crystal & symmetry & system & functional & remark & result \\
\hline
SiO2 on Si(001) under 1.5% biaxial tension & - & O atom (bonded to 2 Si at 1.63 to 1.65 Å with an angle of 132°; 3.1 Å from the defect's centre; 1.4 Å into the amorphous SiO2 from the interface) at a Si dangling bond (backed by three Si, a centre of the Pb family) (charge 0; spin moment 1 μB; 0.9 Å into the Si from the interface) in a stack & HSE06 ΔSCF & atoms' shifts narrowly missed their lab check; one small model of the interface; the mean of any spin-split line & oxygen 1s binding energy minus its average over the interior of the amorphous SiO$_{2}$ lacking the defect -0.87 eV \\
third intermediate in the aqueous cleavage of the Si-O bond of Si(OH)3-OGa(OH)2(H2O) (a cluster model of a silicate of Ga) by water (helped by H3PO4) & - & 3 further explicit waters, etchant at 1 mol/L, associative path; at this point: adduct & B3LYP-D4/C-PCM & - & Si–O(leaving group) distance 1.881 angstrom \\
amorphous In-Zn mixed oxide with a molar In-to-Zn ratio of 1:2 & - & In atom (bonded to 5 O; to 6 O without the defect; 2.65 Å from the defect) at an O vacancy holding two H (charge +2; as one H on metal and a hydroxyl; the missing O was bonded to 2 In and 2 Zn; nearest metals Zn at 2.0 Å, In at 2.1 Å, In at 2.6 Å, Zn at 3.0 Å and Zn at 3.0 Å) & DFT (r2SCAN) & such values missed their lab check, which had only other elements; a learned potential made the glass & ¹¹⁵In NMR quadrupolar coupling parameter C_Q -250 MHz; quadrupolar asymmetry parameter η$_{Q}$ 0.79 \\
Sr-site-substituted SrTiO$_{3}$ in the perovskite structure (4 Ca per 8 f.u.) & - & one quasi-random cell, (001) film clamped to the lattice of SrMoO3, space group Pm, pseudocubic axes a ≤ b & r²SCAN+rVV10 & not checked against measurements; for one orientation of the dopants & a-axis length 3.961 angstrom; lattice parameter b 3.961 angstrom; unit-cell edge length c 3.784 angstrom; V/f.u. 59.36 Å3 \\
aqueous half-reaction [CrO2F2(OH)]⁻ + H2O + 3 H⁺ + 3 e⁻ ⇌ [CrF2(OH)2(H2O)2]⁻ & - & - & PBE0-D3(BJ)/SMD//B3LYP-D4 with 12 explicit outer waters & the method's mean absolute error on like measurements is 0.19 V & standard potential E° vs. SHE 1.70 V \\
gas-phase dissociative ionization e⁻ + Ru(allyl)I(CO)2 → RuI(CO)2 + allyl⁺ + 2 e⁻ & - & - & B2GP-PLYP-D3(BJ)//ωB97X-D3(BJ) & not checked against measurements & thermodynamic energy threshold E$_{thr}$ at 0 K 10.68 eV \\
the gas-phase dissociative ionization e⁻ + S2Cl2 → SCl⁺ + SCl + 2 e⁻ & - & parent molecule: disulfur dichloride & PBE0-D3(BJ)//ωB97X-D3(BJ) & not checked against measurements & thermodynamic energy threshold E$_{thr}$ at 0 K 12.21 eV \\
clean Ru(0001) surface & - & surface Ru atom (bonded to 9 Ru, and to Br of the adsorbate; level with the adsorbate-free surface's top heavy atom; one of 3 alike) beside reacted HBr (split into Br (on Ru) and H (on Ru)), surface coverage 0.99 nm⁻² & r²SCAN+rVV10 & other products may be lower & min. Ru-Ru bond distance 2.58 angstrom; maximum Ru–Ru bond length 2.73 angstrom; ruthenium–bromine bond distance to the adsorbate 2.59 angstrom \\
product complex of the gas-phase silylation Ni(CH2CHCH2)Cp + SiH4 → Ni(SiH3)Cp + CH3CHCH2 & - & total electron spin 0 & PW6B95-D3(BJ)//ωB97X-D3(BJ) & not checked against measurements & enthalpy relative to the separated reactants at 298 K -56.6 kJ/mol \\
Si(001)-(2×1):H surface with SB steps of the rebonded type, bare only at the reaction site & - & reaction AsH3(g) → AsH2* + H* (dissociative adsorption) at two neighbouring rebonded atoms at a step's foot (bare Ge and bare Ge), A = 4.73 nm² per surface cell & HSE06-D3(BJ)//r²SCAN+rVV10 & r2SCAN+rVV10 missed its lab check on barriers & activation energy from the adsorbed state 0.13 eV; apparent barrier referenced to separated reactants -0.81 eV; ΔE‡_rev 1.52 eV \\
the gas-phase oxidative addition PtCl2(CO)2 + CH3CH2I → Pt(C2H5)Cl2I(CO)2 & - & - & r²SCAN-D4 on a saddle from the learned potential OrbMol-v2 & not checked against measurements; DFT didn't confirm this saddle; backside and radical paths weren't searched & singlet TS electronic energy with respect to the isolated reactants 202.9 kJ/mol \\
second transition state in the aqueous cleavage of the Si-N bond of Si(OH)3-NH2 (a cluster model of silicon nitride) by water & - & 4 further explicit waters, in pure water, associative path; at this point: 2 H transfers & B3LYP-D4/C-PCM & - & Si–N(leaving group) distance 1.949 angstrom; magnitude of the imaginary frequency ν‡ 792 cm⁻¹ \\
4H-CSi & P6$_{3}$mc, No. 186 & Ge$_\text{C}$, 4H phase, h site of the C sublattice, +2 charge state, spin moment 2 μ$_{B}$ & DFT-PBEsol & its small supercell probably lowers the symmetry; rough, as its electronic state depends on the k-points & d$_{NN}$(Ge–Si) 2.21 angstrom; interatomic distance r_Ge–Si (2nd nearest Si) 2.23 angstrom; d(Ge–Si) for the 3rd nearest Si atom 2.24 angstrom; distance between Ge and its 4th closest Si neighbour 2.24 angstrom \\
tantalum rhodium phosphide TaRhP & Pnma, No. 62 & r2SCAN-optimized geometry with lattice parameters b < a < c & PBEsol + Boltzmann transport with a constant relaxation time & the same calculation in r2SCAN missed its lab check on Hall coefficients for a constant mean free path & ordinary Hall coefficient R$_{0}$ at 295 K in a weak field parallel to a (negative for electron-like carriers) -0.952 ×10⁻¹⁰ m³/C; normal Hall coefficient at 295 K (low field along b, negative for n-type conduction) -3.98 ×10⁻¹⁰ m³/C; 295 K low-field ordinary Hall coefficient (B along c, electrons negative, holes positive) -0.259 ×10⁻¹⁰ m³/C; 295 K ordinary Hall coeff. (low field, avg. over directions, − for electrons, + for holes) -1.73 ×10⁻¹⁰ m³/C \\
gas-phase ligand exchange between ZrF$_{4}$ and Zn(C$_{2}$H$_{5}$)$_{2}$ to form Zr(C$_{2}$H$_{5}$)F$_{3}$ and Zn(C$_{2}$H$_{5}$)F & - & - & collision-limit rate theory on ωB97M-V//ωB97X-D3(BJ) & not checked against measurements; no saddle was found, and the real rate may be far lower & log10 of an upper limit on the reaction probability per collision at 100 °C in the high-pressure limit -13.2; log10 of an upper limit on the reaction probability per collision at 200 °C in the high-pressure limit -10.2; log10 of an upper limit on the reaction probability per collision at 300 °C in the high-pressure limit -8.3; log10 of an upper limit on the reaction probability per collision at 400 °C in the high-pressure limit -6.9 \\
clean W(110) surface & - & bis(diethylamino)silane adsorbed, A = 1.13 nm² per cell & transition-state theory on optB88-vdW//r²SCAN+rVV10 & not checked against measurements; crowded by its periodic images & Arrhenius activation energy of molecular desorption at 250 °C 3.38 eV; base-10 logarithm of the rate constant for desorption of the intact molecule in s⁻¹ at 150 °C -19.5; base-10 logarithm of the rate constant for desorption of the intact molecule in s⁻¹ at 250 °C -11.8; base-10 logarithm of the rate constant for desorption of the intact molecule in s⁻¹ at 350 °C -6.6; base-10 logarithm of the rate constant for desorption of the intact molecule in s⁻¹ at 450 °C -2.8 \\
non-crystalline SiO$_{2}$ with 4.1 surface OH groups per square nanometer & - & reaction O-H* + MoOF4 → O-MoOF3* + HF, 1.45 nm² supercell, gas pressure 10 Pa & transition-state theory on HSE06-D3(BJ)//r²SCAN+rVV10 & r2SCAN+rVV10 missed its lab check on sticking probabilities; one patch of a glass that a learned potential made; the slab has a lower form & log10 of the site-normalised net rate (s⁻¹) at 150 °C, parallel reactions not considered 4.3; log10 of the site-normalised net rate (s⁻¹) at 250 °C, parallel reactions not considered 4.0; log10 of the site-normalised net rate (s⁻¹) at 350 °C, parallel reactions not considered 3.4; log10 of the site-normalised net rate (s⁻¹) at 450 °C, parallel reactions not considered 2.9 \\
beta-N$_{4}$Si$_{3}$ & - & Si$_\text{i}$, spin magnetic moments of 0 and 1 μB in charge states 0 and -1, respectively & DD-r²SCAN & the spin is unsure; a lower electronic state was found; one vibration describes it poorly; from an extrapolated curve; such barriers missed their lab check, and real ones can be far lower & classical barrier for electron capture at charge state 0 (configuration-coordinate diagram) 0.18 eV \\
amorphous In-Zn mixed oxide with a molar In-to-Zn ratio of 1:1 & - & In atom (bonded to 6 O; 3.06 Å from the defect) at interstitial H (charge -1; as H on metal; nearest metals Zn at 1.7 Å, In at 1.8 Å, In at 3.1 Å, Zn at 3.1 Å and In at 3.3 Å) & DFT (r2SCAN) & not checked against measurements; a learned potential made the glass; usually not the lowest form at this charge; includes a lasting rearrangement of the glass; without the cell's charged background, about 0.2 eV higher per unit of positive charge; with the core hole its sign may differ & initial-state In 1s core-level binding energy shift relative to the In average in the defect-free film 0.02 eV; In 1s binding energy shift without final-state effects, relative to the same atom in the absence of the defect -0.43 eV \\
free-standing ($\bar{1}$11) slab of monoclinic (P21/c) ZrO$_{2}$ with 8 cation layers & - & with 4 adsorbed H$_{2}$O per face in a 44 Å² surface unit cell & r²SCAN+rVV10 & not checked against measurements; some molecules are loosely bound and turn easily; sensitive to the arrangement of H & average cation Bader charge in cation layer 1 (counted from the surface with the higher vacuum level) 2.68 e; average cation Bader charge in cation layer 2 (counted from the surface with the higher vacuum level) 2.68 e; average cation Bader charge in cation layer 3 (counted from the surface with the higher vacuum level) 2.68 e; average cation Bader charge in cation layer 4 (counted from the surface with the higher vacuum level) 2.68 e; average cation Bader charge in cation layer 5 (counted from the surface with the higher vacuum level) 2.68 e; average cation Bader charge in cation layer 6 (counted from the surface with the higher vacuum level) 2.68 e \\
aluminum nitride AlN & P6$_{3}$mc, No. 186 & wurtzite phase, tensile loading along [2$\bar{1}$$\bar{1}$0] at a fixed pressure of −2 GPa, remaining stresses relaxed, stress and strain measured from the hydrostatically loaded crystal & DFT (r2SCAN) & - & lateral strain normal to both the tensile axis and [0001] at 15% elongation -5.0 %; lateral strain normal to both the tensile axis and [0001] at 17.5% elongation -6.0 %; lateral strain normal to both the tensile axis and [0001] at 18.2% elongation -6.3 %; lateral strain normal to both the tensile axis and [0001] at 18.8% elongation -6.4 % \\
aqueous complexation reaction [Co(H$_{2}$O)$_{6}$]3+ + NH$_{3}$ = [Co(NH$_{3}$)(H$_{2}$O)$_{5}$]3+ + H$_{2}$O & - & - & ωB97M-V/SMD//B3LYP-D4 with no outer waters & this method missed its lab check; the method's mean absolute error on like measurements is 8.1 log units & log10 of the stability constant at 25 °C 12.0; standard free energy of reaction (ΔG°_r, 25 °C) -68.2 kJ/mol \\
gas-phase dissociative ionization e⁻ + Al(iPr)2 → Al(iPr) + iPr⁺ + 2 e⁻ & - & - & r²SCAN-D4//ωB97X-D3(BJ) & not checked against measurements & thermodynamic energy threshold E$_{thr}$ at 0 K 8.95 eV \\
interstitial O$_{2}$ molecule in a-InGaZnO of composition In:Ga:Zn = 1:3:2 & - & site: beside a void, form at q = 0: triplet O$_{2}$, metal bonds: none on either O, E$_{C}$ − E$_{F}$ = 0 eV, reference: O$_{2}$(g) & hybrid DFT (HSE06) & a learned potential made the glass; not checked against measurements, and a related check on crystals missed; without dispersion; one site in one model & defect formation energy, q = 0 0.89 eV; defect formation energy, q = -1 0.16 eV; defect formation energy, q = -2 -0.57 eV \\